- SnGe₃C₂ (No. 156): DFT (LDA) (remark: without LO-TO splitting) maximum zone-center phonon frequency (no LO-TO splitting) 655 1/cm
- Ag₃BiS₄ (No. 121): PBEsol+D3 (remark: doubtful: it includes the strain energy of another functional's geometry) enthalpy of formation -0.1 eV per atom
- NiCo₂Sn₂ (No. 156): DFT-r2SCAN phonon-limited in-plane resistivity ρ_ab at 300 K 16.01 μΩ-cm, phonon-limited resistivity along the c axis at 300 K 34.87 μΩ-cm, EPC constant λ 0.235, average distance an electron travels between collisions at 300 K 6.984 nm
- K₂Mg₂PSb (No. 99): PBEsol on HSE06 bands + SOC electron mobility (directional average, 300 K) 176.8 cm²/(V s), μ_e in the basal plane at 300 K 183.1 cm²/(V s), c-axis component of the electron mobility tensor at 300 K 164.0 cm²/(V s), μ_h (300 K, directional average) 29.16 cm²/(V s), hole drift mobility μ_p (⊥ c, T = 300 K) 43.00 cm²/(V s), μ_h along c at 300 K 1.476 cm²/(V s)
- YGaN2 (P-4m2), -0.5% uniaxial strain along [100]: DFT-r2SCAN cell parameter along the c axis 4.875 angstrom, mass density 5.298 g/cm^3, average nearest-neighbor distance ⟨d_NN⟩ 2.071 angstrom, shortest Ga–neighbor distance in the first coordination shell 2.018 angstrom, maximum distance from Ga to its first-shell neighbors 2.023 angstrom, average transverse strain 0.160 %
- Sc₂TiN₂ (No. 166), at the lattice parameters of Sc₂ZrN₂: DFT (LDA) calculated band gap E_g 0.0 eV
- Ba₂AlSi₃ (No. 44): MS2 calculated band gap E_g 0.0 eV
- ZrPdGa (P-6m2): DFT-r2SCAN enthalpy of formation -0.8 eV per atom
- TiMo₂Cu (No. 216): MS1 mean density of states in a window of roughly ±0.2 eV centred on E_F 1.080 states/eV per atom, mean magnitude of the group velocity on the Fermi surface 2.658 10⁵ m/s
- In₄BP₄Sb (No. 160), at 3 GPa: r2SCAN+SOC (remark: doubtful) mean density of states in a window of roughly ±0.2 eV centred on E_F 0.084 states/eV per atom
- Er₃Sb₂Te (No. 164): DFT-HSE06 calculated band gap E_g 0.0 eV
- CdSn3Te4 (P4/mmm): DFT-r2SCAN atomic volume 31 A^3/atom